DFT results

[HSE12] tetragonal CuSO4 [P-42c, no. 112], neutral interstitial O (O_i), calculated in a cell of 24 atoms: net spin magnetic moment per cell = 4 μB, maximum atom-resolved spin moment = 0.809 μB
[DFT (r2SCAN)] BaNCOI [Pnma], (001) surface, 11.8 Å film: ionization energy = 5.9 eV
[SevenNet-l3i5 (machine-learned potential)] tetragonal CoIrPt2Si2 [P-4m2, no. 115]: cell volume per atom = 14 Å^3/atom
[hybrid DFT (HSE06)] LaCu2Au [Cmcm]: bulk modulus B0 = 73 GPa
[DFT (r2SCAN)] monoclinic Nb2AsP [C2, no. 5], Zr substitutional on Nb (Zr_Nb) (site 3 of 5), 1 out of 16: cell parameter a = 10.76 Å, unit-cell parameter b = 11.67 Å, lattice parameter c = 4.823 Å, ⟨d⟩ from the doped site to its 6 NNs = 2.641 Å, atomic volume change ΔΩ/Ω0 = 1.058 %
[optB88-vdW] Sb2STe2 [Cm], neutral S interstitial, 30-atom cell, from the pure elements (remark: doubtful: it includes the strain energy of another functional's geometry): E_form = 1.4 eV
[rev-vdW-DF2] monoclinic ZrTi2Sn2Se10 [C2/m, no. 12]: ΔEf = -0.8 eV/atom
[PET-OMat-S (machine-learned potential)] rhombohedral LaCuO3 [R-3c, no. 167], Ta substitutional on Cu (Ta_Cu), 1 out of 8: ΔE_sub = -8.1 eV